Task: estimate the DFT (r2SCAN) result for PrRh2Pb in Fm-3m.
Answer: K0 119 GPa

Q: What does r²SCAN+rVV10 give for Sc₄C₂Cl₅ in C2/m, No. 12?
A: The K0 is 44 GPa.

Task: estimate the DFT (r2SCAN) result for NiMoP in Pnma, No. 62.
Answer: K0 252 GPa

Q: What does DFT (r2SCAN) give for LaCu5Si3 in Pnma?
A: The K0 is 126 GPa.